- Ga at the Σ9 (114)[1-10] symmetric tilt grain boundary in bcc Mo, one solute atom per 0.84 nm²: RPBE (remark: the same calculation in r2SCAN missed its lab check) impurity segregation energy from substitutional solution in bulk molybdenum, energetically most favourable site (negative if bound) -0.66 eV